Simulation summary

Q: What does r²SCAN with HSE06 band edges give for an Al3Zr electrode on amorphous HfO2 (remark: a learned potential made the glass; doubtful)?
A: The p-type Schottky barrier is 4.42 eV.